First-principles data

V2NiGa in Immm, (010) facet; r2SCAN; surface energy σ: 2.13 J/m²
NaHg2In2 in I4/mmm, (110) facet; r2SCAN; surface energy σ: 0.39 J/m²
AlSb in P6_3/mmc, (10-10) facet; r²SCAN+rVV10; surface energy σ: 0.74 J/m²
Sr2PtCu in R3m, (0001) facet; r²SCAN+rVV10; surface energy σ: 0.31 J/m²
NiZn4 in P2_13, (111) facet, spin polarization neglected; r2SCAN; surface energy σ: 1.21 J/m²
ZnSnF6 in R-3, (01-12) surface; r2SCAN; surface energy σ: 0.42 J/m²
InAl2N3 in Cmc21, (310) surface; r2SCAN; surface energy σ: 2.05 J/m²
SnTe2 in P-3m1, (0001) facet; r2SCAN; surface energy σ: 0.04 J/m²
Sr3Ga2As4 in C2/c, (10-1) surface; r²SCAN+rVV10; surface energy σ: 0.58 J/m²
Cu3Mg2SbO6 in R-3c, (11-20) facet; r2SCAN; surface energy σ: 1.10 J/m²
Co3Sn4 in C2/m, (10-1) facet; r2SCAN; surface energy σ: 0.95 J/m²
cubic pyrochlore Sc2Ge2O7, (211) facet; r²SCAN+rVV10 (remark: may be polar); surface energy σ: 2.29 J/m²
Ba2Ge5Si3O18 in P-6, (10-10) facet; r2SCAN (remark: may be polar); surface energy σ: 1.39 J/m²
Dy2HfS5 in Pnma, (103) facet; r2SCAN; surface energy σ: 0.71 J/m²
Ni2V2O7 in P2_1/c, (100) facet; r2SCAN; surface energy σ: 0.85 J/m²
ReAlGe in I4mm, (101) facet; r2SCAN (remark: may be polar); surface energy σ: 2.36 J/m²
CuMg2GaS4 in I-42m, (211) surface; r2SCAN; surface energy σ: 0.74 J/m²
La2Pd3Si in R-3m, (01-15) facet; r2SCAN; surface energy σ: 0.98 J/m²
VMn2B4 in Immm, (110) facet; r2SCAN; surface energy σ: 2.69 J/m²
A15 V3Pt, (221) facet; r2SCAN; surface energy σ: 2.87 J/m²
SrPd6Sn4 in P-6m2, (10-11) facet; PBEsol; surface energy σ: 1.07 J/m²
Pr2GeAs in Cmcm, (131) facet; r2SCAN; surface energy σ: 0.92 J/m²
PtB in R-3m, (0001) facet; r²SCAN+D4; surface energy σ: 2.55 J/m²
ThPtGa in P-62m, (20-21) facet; r2SCAN; surface energy σ: 1.41 J/m²